Calculated properties

Crystal, Symmetry, Case, Functional, Computed band gap [eV]
HfO8TiZr2, "P-42m, #111", +1% biaxial strain in the (100) plane, RS-DDH, 5.38
In2MgO6Zn2, "R3m, #160", "+2% biaxial strain in the (11-20) plane, other dimensions held", HSE06 hybrid DFT, 2.53
LaPt2TiZn, "I-4m2, #119", "+2.25% biaxial strain in the (100) plane, other dimensions held", HSE06 hybrid DFT, 0.00
BBiO4Sr, "C2/m, #12", -, M05-2X, 7.37